DFT results

SrCCl (C2/m, No. 12); r2SCAN shifted to the HSE06 gap; n (λ = 589 nm, E nearly ⊥ ab): 1.75; refractive index n along [010] at λ = 589 nm: 1.75; 589 nm refractive index along an indicatrix axis inclined at 6° to a: 1.89
AgTaP₂O₆(P₂O₇) (P2₁2₁2₁, No. 19); r2SCAN shifted to the HSE06 gap; index of refraction along a at a wavelength of 589 nm: 1.71; refractive index n along [010] at λ = 589 nm: 1.74; n_c(589 nm): 1.74
C₁₆H₁₆N₂ (Cc, No. 9); r2SCAN+rVV10 shifted to the HSE06 gap; refractive index n along [010] at λ = 589 nm: 1.75; n(589 nm) at 14° from c: 1.85; 589 nm refractive index along an indicatrix axis inclined at 55° to a: 2.00
Fr₃Sb₂Cl₉ (P3̄m1, No. 164); r2SCAN+rVV10 shifted to the HSE06 gap; n_⊥c (λ = 589 nm): 2.13; n_c(589 nm): 2.11